DFT results

Within TASK, O vacancy with 2 added F atoms near the amorphous HfO2/amorphous SiO2 interface (2.7 Å from interface 1 on the amorphous HfO2 side) (remark: one site in one model; the glass itself may hold the carrier; includes a wider rearrangement of the stack; involves a charge at which the stack's own anions bond to each other; the same calculation in HSE06 missed its lab check) is found to have a trap energy E_T − E_V for the +2/0 transition, with respect to the a-HfO2 valence band of 0.22 eV.
hydrogen interstitial near the heterointerface of an amorphous HfO2 film on amorphous Al2O3 (1.9 Å from interface 1 in a-Al2O3, bonded to 1 O for q = +1 and to 2 Al for q = -1) was studied in TASK (remark: one site in one model; a metastable level in HSE06; the H stays a proton, with its electrons on the stack's own atoms; not converged with the cell's size; the same calculation in HSE06 missed its lab check), where its trap energy E_T − E_V for the 0/-1 transition, with respect to the a-HfO2 valence band equals 1.84 eV.